Computed values

Crystal	Symmetry	System	Method	Remark	Result
cubic gallium arsenide	-	Te–Zn defect pair (Te_As–Zn_Ga), charge 0, atom: Te with 3 Ga at 2.65 Å and 1 Zn at 2.68 Å, part of the defect	PBEsol ΔSCF on r2SCAN geometries	such values missed their lab check, which had only other elements; one k-point can split like atoms by about 0.3 eV	core-level Te 3d binding-energy shift (relative to Te on As's site at charge +1) -0.40 eV
zinc-blende cadmium telluride	No. 216	antisite Cd on the Te sublattice (Cd_Te), charge 0, atom: Te with 4 Cd at 2.81 to 3.56 Å, 2.4 Å from the defect	r2SCAN ΔSCF	such values missed their lab check, which had only other elements	core-level Te 3d binding-energy shift (relative to the perfect crystal) -0.20 eV; initial-state part of the Te 3d shift (relative to the perfect crystal) -0.15 eV; final-state (screening) part of the Te 3d shift (relative to the perfect crystal) -0.05 eV